DFT results

Q: What does HSE06 give for BaGa2Ge2O8 (C2/c)?
A: The calculated least direct gap is 5.34 eV and the calculated band gap with spin-orbit coupling is 5.33 eV.

Task: estimate the r2SCAN+rVV10 result for Rb2AsP2 (Fmmm).
Answer: calculated least direct gap 0.83 eV

Q: What does GW (G0W0 from r2SCAN) give for InSe3 (P1)?
A: The calculated least direct gap is 1.74 eV, the quasiparticle weight at valence top is 0.74, the quasiparticle weight at conduction bottom is 0.77, the calculated band gap with spin-orbit coupling is 1.60 eV and the calculated least direct gap with spin-orbit coupling is 1.68 eV.

Task: estimate the r2SCAN+rVV10 result for Cs3AcSb2O6 (P-3m1).
Answer: calculated least direct gap 3.41 eV and calculated band gap with spin-orbit coupling 3.29 eV

Q: What does HSE06 give for SrCuIrO6 (C2)?
A: The calculated least direct gap is 1.72 eV.

Q: What does r2SCAN+rVV10 give for guanine (P21/c)?
A: The calculated least direct gap is 3.53 eV.

Task: estimate the HSE06 result for Mg2SnCl6 (P-31m).
Answer: calculated least direct gap 4.47 eV, calculated band gap with spin-orbit coupling 4.22 eV and calculated least direct gap with spin-orbit coupling 4.24 eV

Q: What does HSE06 give for silicon dicarbodiimide (Pn-3m)?
A: The calculated least direct gap is 5.57 eV and the calculated band gap with spin-orbit coupling is 5.57 eV.

Task: estimate the HSE06 result for RaCuFeCmO5 (P4mm).
Answer: calculated least direct gap 2.84 eV

Q: What does HSE06 give for tripotassium orthovanadate (I-42m)?
A: The calculated least direct gap is 5.26 eV and the calculated band gap with spin-orbit coupling is 5.19 eV.

Task: estimate the HSE06 result for Ba4LaIr3O12 (C2/m).
Answer: calculated least direct gap 1.35 eV

Task: estimate the HSE06 result for Ba2RuOF6 (Cc).
Answer: calculated least direct gap 0.36 eV, calculated band gap with spin-orbit coupling 0.68 eV and calculated least direct gap with spin-orbit coupling 0.68 eV

Task: estimate the r2SCAN result for PbBiNpO6 (P42nm).
Answer: calculated least direct gap 0.71 eV and calculated band gap with spin-orbit coupling 0.60 eV

Task: estimate the GW (G0W0 from r2SCAN) result for gamma-tritin tetranitride.
Answer: calculated least direct gap 1.58 eV, quasiparticle weight at valence top 0.76, quasiparticle weight at conduction bottom 0.81, calculated band gap with spin-orbit coupling 1.58 eV and calculated least direct gap with spin-orbit coupling 1.58 eV
In experiments on it, the band gap is 1.6 eV (γ, spinel, direct, approximate) and the band gap is 1.55 eV (γ, spinel).

Q: What does r2SCAN+rVV10 give for Na2YScTe4 (P2/m)?
A: The calculated least direct gap is 1.16 eV and the calculated band gap with spin-orbit coupling is 0.87 eV.

Task: estimate the HSE06 result for RbCdInF6 (Imma).
Answer: calculated least direct gap 5.37 eV and calculated band gap with spin-orbit coupling 5.36 eV

Task: estimate the HSE06 result for Rb3Tl3CoBr8 (R-3m).
Answer: calculated least direct gap 3.49 eV and calculated band gap with spin-orbit coupling 3.42 eV

Q: What does HSE06 give for NaCaPS4 (P21/m)?
A: The calculated least direct gap is 3.66 eV and the calculated band gap with spin-orbit coupling is 3.53 eV.

Q: What does HSE06 give for RbLiSeCl6 (P312)?
A: The calculated least direct gap is 3.94 eV, the calculated band gap with spin-orbit coupling is 3.74 eV and the calculated least direct gap with spin-orbit coupling is 3.78 eV.

Task: estimate the r2SCAN result for YbSb2O4Cl (P4/mmm).
Answer: calculated least direct gap 0.18 eV and calculated band gap with spin-orbit coupling 0.25 eV

Q: What does HSE06 give for Sr2MnBr6 (P21/c)?
A: The calculated least direct gap is 4.81 eV.

Task: estimate the r2SCAN+rVV10 result for PbBi2Se4 (R-3m).
Answer: calculated least direct gap 0.70 eV and calculated band gap with spin-orbit coupling 0.10 eV
Measurements on PbBi2Se4 (R-3m) find a band gap of 0.32 eV.

Q: What does GW (G0W0 from HSE06) give for MgHgSn2As4 (I-4)?
A: The calculated least direct gap is 0.56 eV, the quasiparticle weight at valence top is 0.74, the quasiparticle weight at conduction bottom is 0.76, the calculated band gap with spin-orbit coupling is 0.47 eV and the calculated least direct gap with spin-orbit coupling is 0.47 eV.

Q: What does HSE06 give for ZnVP2O7 (P-1)?
A: The calculated least direct gap is 3.01 eV.